r2SCANh gives V₂Mo₂O₁₁ in No. 1 an energy of formation of -2.22 eV per atom.
r2SCAN+D4 predicts that the (101̄7) surface plane of HfZr in No. 166 has a work function of 3.88 eV.
HSE06+D3 gives Sn(BF₄)₂ in No. 225 an energy of formation of -2.81 eV per atom.
DFT (r2SCAN) predicts that Sr3PdO4 in Pbam has a calculated band gap of 1.66 eV.
r2SCAN+rVV10 predicts that Co₂AlGe₂ in No. 10 has a net moment of 0.00 μB per atom.
r2SCAN+rVV10 gives Li₇Cu₃AlGe₄ in No. 215 an energy of formation of -0.32 eV per atom.
hybrid DFT (HSE06) predicts that BaB₂C₈ in No. 8 (temperature: 300) has a mean lattice thermal conductivity with one isotope of each element at 300 K by the Boltzmann equation in HSE06 of 68.83 W/(m K), a share of the heat-carrying phonons' scattering that is by four-phonon collisions at 300 K by the Boltzmann equation in HSE06 of 5.0 % and a free path beyond which half of the heat is carried at 300 K by the Boltzmann equation in HSE06 of 46.2 nm.
DFT (PBEsol) predicts that LiSc₃O₃N in No. 221 has a bulk modulus of 191 GPa.
r2SCAN+rVV10 gives Ag₂HgCd₂ in No. 139 a density of 11.16 g/cm³, an energy above competing phases of 56 meV/atom, a cohesive energy of 1.95 eV/atom and a states at Fermi level of 0.23 per eV per atom.
DFT (r2SCAN) gives OsAs₂P₂ in No. 14 a bulk modulus of 155 GPa.
DFT (r2SCAN) predicts that LiYS₂ in No. 166 has a density of 3.25 g/cm³, an energy above competing phases of -46 meV/atom and a cohesive energy of 5.02 eV/atom.
HSEsol, of the electrons alone, at long wavelengths predicts that ZnAl3As3S in Pmn21 has a birefringence of 0.067 and a refractive index of 2.754.